Computed values

At the rev-vdW-DF2 level, SiCl4 on Si-precovered (13.7 nm⁻²), Si-terminated NbSi2(10-12) (A = 1.53 nm²) (remark: the layer has a lower arrangement that the search missed) shows a longest chlorine-silicon bond length in the adsorbate of 2.04 Å.
According to rev-vdW-DF2, Si2Cl6(ads) on TaSi2(10-12) (Si-term., 2.6 N(CH3)2/nm² preadsorbed) (A = 1.53 nm²) has a longest chlorine-silicon bond length in the adsorbate of 2.06 Å and an adsorbate Si–Si bond length of 2.35 Å.